Simulation summary

the gas-phase reaction SnEt3 → SnEt2 + Et was studied in PBE0-D3(BJ), where its Sn-C distance to the leaving ligand in the reactant equals 2.183 Å, its total Wiberg-Mayer bond order to the leaving ligand equals 0.88, its relaxed force constant of the bond that breaks equals 178 N/m, its Bader charge on the leaving ligand in the reactant equals -0.36 e and its electronic dissociation energy to unrelaxed fragments equals 213 kJ/mol.
Within rev-vdW-DF2, the band of the bend of OH bonded to two Zn (the 2nd highest in wavenumber of 3 such; one mode per cell) on amorphous InGaZnO₄ surface model (OH coverage = 6.9 nm⁻²) (1.2 nm² cell) (remark: not checked against measurements; one small patch, and a learned potential made the glass) is found to have an infrared intensity (per cell, field normal to the surface) of 0.1 km/mol.
an Ru_6 cluster adsorbed on the α-cristobalite SiO₂(101) surface at a coverage of 4.9 single silanols/nm² (unreacted with the surface) was studied in HSE06+D3(BJ)//r²SCAN+rVV10 (remark: the same calculation in r2SCAN+rVV10 missed its lab check; may include a change of the surface itself; rests on an intact structure that is metastable against reacting with the surface; the program warned about an electronic state; the flat form isn't level), where its energy of the heaped or upright form less the flat-lying form equals -3.29 eV.
Al–ligand bond cleavage on Al-terminated Al₃Ta(110) (Al(N(CH₃)₂)Br* → AlBr* + N(CH₃)₂*) was studied in harmonic transition-state theory on r²SCAN+rVV10//rev-vdW-DF2 (remark: the same calculation in rev-vdW-DF2 missed its lab check on barriers; the surface itself rearranges), where its log10 of the backward rate constant in s⁻¹ (300 °C, per site at unit coverages) equals 9.4.
initially bare RuAl(110), after adsorbing 8.0 I per nm² (1.00 nm² cell) was studied in r²SCAN+rVV10 (remark: r2SCAN+rVV10's magnetism here may be an artefact), where its mean Bader charge (added I bonded to 1 Al and 2 Ru) equals -0.38 e, its mean I-Ru bond length (added I bonded to 1 Al and 2 Ru) equals 2.736 Å and its mean I-Al bond length (added I bonded to 1 Al and 2 Ru) equals 2.696 Å.
the gas-phase reaction AlF3(NH2Me) → AlF3 + MeNH2 was studied in a collision-limit estimate on r²SCAN-D4//PBE0-D3(BJ) (remark: not checked against measurements), where its log10 of an upper bound on the high-pressure rate constant in s⁻¹ (200 °C) equals -2.5, its log10 of an upper bound on the high-pressure rate constant in s⁻¹ (300 °C) equals 1.1 and its log10 of an upper bound on the high-pressure rate constant in s⁻¹ (400 °C) equals 3.5.
gaseous Rh(acac)2⁺ (singlet, cation of: bis(acetylacetonato)rhodium) was studied in ωB97X-D3(BJ) (remark: a ground state's spin is unsure), where its shortest Rh-O distance (center to ligand) equals 1.895 Å, its longest Rh-O distance (center to ligand) equals 1.968 Å, its smallest O-Rh-O angle equals 90 degrees and its largest O-Rh-O angle equals 171 degrees.
Within ωB97M-V//ωB97X-D3(BJ), dissociative electron attachment to gas-phase BCl₂(PH₃) yielding rearranged BCl(PH₃)⁻ and Cl (remark: not checked against measurements) is found to have a thermochemical threshold energy at 0 K of 1.22 eV.
the gas-phase dissociative electron attachment e⁻ + SiH2(NEt2) → SiH(NEt2)⁻ + H was studied in PBE0-D3(BJ)//ωB97X-D3(BJ) (remark: not checked against measurements), where its thermochemical threshold energy at 0 K equals 2.01 eV.
Within PW6B95-D3(BJ)//ωB97X-D3(BJ), the gas-phase abstraction reaction of H atoms with Ga(CH₃)₃ to give Ga(CH₂)(CH₃)₂ and H₂ (remark: the same calculation in ωB97M-V missed its lab check on activation energies) is found to have an activation enthalpy at 298 K (from separated reactants, doublet path) of 22.6 kJ/mol.
Within LAK on r²SCAN geometries, a Ga atom (bonded to 4 O at 1.82 to 1.84 Å) in amorphous indium gallium oxide with an atomic In:Ga ratio of 3:1 (defect-free, quenched sample 3) (remark: such values missed their lab check; a learned potential made the glass) is found to have a quadrupole coupling C_Q of ⁷¹Ga of 14.5 MHz.
Ge on Zr's site next to interstitial O in monoclinic ZrO2 [P21/c] (charge 0, on the O site with 4 Zr at 2.15 to 2.27 Å) was studied in r²SCAN (remark: such values missed their lab check), where its initial-state O 1s binding-energy shift from the perfect crystal (one atom 1.0 Å from the defect's centre) equals 2.80 eV, its initial-state O 1s binding-energy shift from the perfect crystal (one atom 1.9 Å from the defect's centre) equals 1.60 eV, its initial-state O 1s binding-energy shift from the perfect crystal (one atom 2.2 Å from the defect's centre, the lower in value of 2 sorts there) equals 0.25 eV, its initial-state O 1s binding-energy shift from the perfect crystal (mean over 2 atoms 2.2 Å from the defect's centre, the higher in value of 2 sorts there) equals 0.38 eV, its initial-state O 1s binding-energy shift from the perfect crystal (one atom 2.4 Å from the defect's centre) equals -0.24 eV and its initial-state O 1s binding-energy shift from the perfect crystal (one atom 2.5 Å from the defect's centre) equals -0.63 eV.
A freestanding 0.68 nm (110) film of tungsten disilicide [#139] (3 atomic layers, with 5.6 F atoms/nm² adsorbed in an ordered layer on the top face) was studied in PBEsol on rescaled r²SCAN geometries (remark: this method missed its lab check on elements' work functions), where its work function (mean of the top and bottom faces) equals 5.25 eV.
Within r²SCAN+rVV10, a free-standing (001) film of 4 cation layers cut from non-polar orthorhombic (Pbcn) HfO2 (indexed on a 4.9 × 5.7 × 5.2 Å cell, bare) (remark: not checked against measurements; the k-mesh can miss a band edge) is found to have an ionisation energy (mean of both faces) of 6.89 eV, an electron affinity (mean of both faces) of 2.84 eV and a computed band gap (counting any surface states) of 4.05 eV.
An O atom (bonded to 2 Ga and 1 Zn; 2.32 Å from the defect) at interstitial H (charge -1; as a hydroxyl; nearest metals In at 2.7 Å, In at 2.8 Å, In at 2.8 Å, Ga at 2.9 Å and Zn at 3.3 Å) in amorphous In-Ga-Zn oxide (In:Ga:Zn = 3:1:2) was studied in r²SCAN (remark: not checked against measurements; a learned potential made the glass; it may ionize in a larger cell; metals trap two of the electrons, and in HSE06 such forms are almost never as stable as charge +1; without the cell's charged background, about 0.2 eV higher per unit of positive charge; with the core hole its sign may differ), where its initial-state O 1s binding-energy shift (relative to its element's mean in the defect-free film) equals 0.16 eV and its initial-state O 1s binding-energy shift (relative to the same atom without the defect) equals 0.24 eV.
hydroxylated cubic bixbyite In₂O₃(111) (initial bridging OH density 3.4 nm⁻²) at an adsorbed HCl coverage of 3.4 nm⁻² (1.78 nm² cell) was studied in r²SCAN+rVV10 (remark: a rebuilt layer, which a real surface needn't reach), where its mean Bader charge before the modification (surface In bonded to 1 Cl of the added atoms) equals 1.93 e, its mean Bader charge after the modification (surface In bonded to 1 Cl of the added atoms) equals 1.93 e, its mean length of the intact back bonds to O before the modification (surface In bonded to 1 Cl of the added atoms) equals 2.182 Å and its mean length of the intact back bonds to O after the modification (surface In bonded to 1 Cl of the added atoms) equals 2.189 Å.
Within CCSD(T) with measured sublimation enthalpies and rev-vdW-DF2's formation energy of the solid, the reaction Ni(acac)2(g) + 2/3 Si3H8(g) → NiSi2(s) + 3 C2H2(g) + 4 CO(g) + 20/3 H2(g) (acac: acetylacetonate) is found to have a reaction enthalpy at 298 K of 8.44 eV.
the surface reaction cyclo[CH₂CH₂CH₂CH₂CH₂CH₂](ads) → cyclo[CH₂CH₂CH₂CH₂CH₂CH](ads) + H(ads) on Mo(111) was studied in r²SCAN+rVV10//rev-vdW-DF2 (remark: not checked against measurements), where its reaction energy (each species adsorbed separately) equals -0.47 eV.
Within transition-state theory on rev-vdW-DF2//r²SCAN+rVV10, the reaction SiH4(g) → SiH3* + H* (dissociative adsorption) at the two atoms of one dimer (bare Si and bare Si) on 2×1-reconstructed Si(001), otherwise Cl-terminated (2.36 nm² cell) (remark: r2SCAN+rVV10 missed its lab check on barriers) is found to have a log10 of the rate of crossing the barrier in s⁻¹ (from the gas at 1 Torr, per free site, 400 °C) of 3.9, a log10 of the rate of crossing the barrier in s⁻¹ (from the gas at 1 Torr, per free site, 600 °C) of 3.7, a log10 of the rate of crossing the barrier in s⁻¹ (from the gas at 1 Torr, per free site, 800 °C) of 3.6, a log10 of the rate of crossing the barrier in s⁻¹ (from the gas at 1 Torr, per free site, 1000 °C) of 3.5, a log10 of the rate constant of crossing the barrier in s⁻¹ (from the adsorbed state, 400 °C) of 10.1 and a log10 of the rate constant of crossing the barrier in s⁻¹ (from the adsorbed state, 600 °C) of 10.6.
Within ωB97X-D3(BJ), gaseous AlH2(CF3) (name: dihydrido(trifluoromethyl)aluminium) is found to have a Hirshfeld charge on the Al atom of 0.56 e, a Hirshfeld charge on each H atom of -0.14 e and a Hirshfeld charge on the trifluoromethyl ligand of -0.27 e.
Within optB86b-vdW, antiparallel bilayer PtS₂ halfway between the AbC AcB and AbC BaC stackings (at +2% biaxial strain, sites lettered from the bottom, anions in capitals) (remark: not checked against measurements; sensitive to the choice of valence shells) is found to have an energy relative to AbC AcB stacking of 27.06 meV per unit cell and an interlayer spacing between the facing atomic planes of 2.890 Å.
a pair of neutral N and Ga atoms in vacuum (lowest electronic state found, relative to the separate atoms) was studied in scalar-relativistic r²SCAN (remark: not checked against measurements), where its interaction energy (0.9 Å apart) equals 48.98 eV, its interaction energy (1 Å apart) equals 29.04 eV, its interaction energy (1.1 Å apart) equals 16.45 eV, its interaction energy (1.2 Å apart) equals 8.611 eV, its interaction energy (1.3 Å apart) equals 3.889 eV and its interaction energy (1.4 Å apart) equals 1.184 eV.
Within transition-state theory on HSE06-D3(BJ)//r²SCAN+rVV10, the reaction PH3(g) → PH2* + H* (dissociative adsorption; PH2 goes to the Si atom and H to the Ge atom) at the two atoms of one dimer (bare Si and bare Ge) on otherwise H-covered Si(001)-2×1 (2.36 nm² cell) (remark: r2SCAN+rVV10 missed its lab check on barriers) is found to have a log10 of the rate of crossing the barrier in s⁻¹ (from the gas at 1 Torr, per free site, 800 °C) of 4.5, a log10 of the rate of crossing the barrier in s⁻¹ (from the gas at 1 Torr, per free site, 1000 °C) of 4.2, a log10 of the rate constant of crossing the barrier in s⁻¹ (from the adsorbed state, 400 °C) of 7.1, a log10 of the rate constant of crossing the barrier in s⁻¹ (from the adsorbed state, 600 °C) of 8.3, a log10 of the rate constant of crossing the barrier in s⁻¹ (from the adsorbed state, 800 °C) of 9.1 and a log10 of the rate constant of crossing the barrier in s⁻¹ (from the adsorbed state, 1000 °C) of 9.6.
Within TASK, a single nitrogen vacancy near the interface of fully strained Al₀.₂₅Ga₀.₇₅N on (0001)-oriented GaN (1.6 Å into the GaN from interface 1, the Ga face, (0001), of GaN against Al0.25Ga0.75N, at a site bonded to 4 Ga) (remark: one site in one model; shallow levels aren't counted) is found to have a stable charge with the Fermi level at the VBM of GaN of 1 e and a stable charge with the Fermi level at the CBM of GaN of -1 e.
Within HSE06-D3(BJ)//r²SCAN+rVV10, the reaction O-H* + hexyne → O-(hexyne·H)* (hexyne = 3-hexyne) on Mo native oxide, modeled as a-MoO₃ with 4.1 OH/nm² (1.46 nm² cell) (remark: r2SCAN+rVV10 missed its lab check on barriers; one patch of a glass that a learned potential made) is found to have an activation barrier (from the adsorbed state) of 0.90 eV and a transition-state energy (relative to the separated reactants) of 0.22 eV.
Within HSE06-D3//r²SCAN+rVV10, CF₃COOH adsorbed on the fluorinated α-Al₂O₃(0001) surface with a bridging F density of 15.3 nm⁻² (coverage 0.73 per nm², intact) (remark: not checked against measurements) is found to have an adsorption energy (negative if bound) of -0.31 eV.
The 102 O atoms in a-In–Ga–Zn–O with cation ratio In:Ga:Zn = 4:1:1 (defect-free, quenched sample 1) was studied in LAK on r²SCAN geometries (remark: such values missed their lab check; a learned potential made the glass), where its mean size of the quadrupole coupling C_Q of ¹⁷O (over all) equals 3.06 MHz, its mean size of the quadrupole coupling C_Q of ¹⁷O (over the 44 bonded to 3 metals) equals 4.19 MHz and its mean size of the quadrupole coupling C_Q of ¹⁷O (over the 58 bonded to 4 metals) equals 2.21 MHz.
Within r²SCAN-D4/SMD//B3LYP-D4 with 12 explicit outer waters, the loss of H⁺ and H₂O from [SrCl(H₂O)₇]⁺ to give [SrCl(OH)(H₂O)₅] in water (remark: the same calculation in ωB97M-V/SMD missed its lab check; the method's mean absolute error on like measurements is 2.6 log units) is found to have a pKa at 25 °C of 12.6.
splitting of CH₃OH* into CH₃* and OH* on Al-terminated γ-TiAl(110) was studied in optB88-vdW//rev-vdW-DF2 (remark: not checked against measurements), where its reaction energy (each species adsorbed separately) equals -1.24 eV.
Within r²SCAN+rVV10, layered hexagonal AlN alloyed with Sc (50% of the cation sublattice), flat layers imposed (clamped to the wurtzite phase's (0001) plane at -3% biaxial strain, one quasi-random Al24Sc24N48 cell) (remark: not checked against measurements) is found to have an energy relative to the wurtzite film of 249.3 meV per formula unit.
Within a mean-field microkinetic model on rev-vdW-DF2 (worse than guessing on published processes), thermal ALD of Ru on Ru(0001) from Ru(CH2CHCHCH2)(PhEt), then chd (doses: 10 Pa for 2 s then 100 Pa for 10 s, with 5 s purges, PhEt: ethylbenzene, chd: 1,3-cyclohexadiene) (remark: this model missed its lab check; the precursor already loosens a ligand as it lands; the model has no sink for the precursor's carbon, so any that stays limits growth; no growth of Ru, with solid C favoured; that may be false, as this functional puts deposition too far uphill) is found to have a net Ru growth per cycle (100 °C) of 0.00 atoms/nm², a net Ru growth per cycle (200 °C) of 0.00 atoms/nm² and a net Ru growth per cycle (400 °C) of 0.00 atoms/nm².
Within rev-vdW-DF2, solid Ga2(OSiMe3)2Cl4 (molecular crystal, space group P21/c, 2 formula units per primitive cell, hypothetical packing copied from the Al analogue) (remark: this method missed its lab check on differences between like compounds; melting and decomposition are ignored; this method overstates metal-organics' vapor pressures, on average over tenfold; this functional's sublimation energies depend on the pseudopotentials) is found to have a log10 of the vapor pressure in Pa (25 °C) of -0.8, a log10 of the vapor pressure in Pa (75 °C) of 1.8, a log10 of the vapor pressure in Pa (125 °C) of 3.8 and a sublimation temperature at a vapor pressure of 1 Torr of 355 K.